Sr2TiGeO6 [Fm-3m] was studied in PBEsol (remark: doubtful), where its electron band mass equals 1.45 m_0. Within PBE+D3(BJ), MgZn4O5 [R3m] is found to have an electron band mass of 0.17 m_0.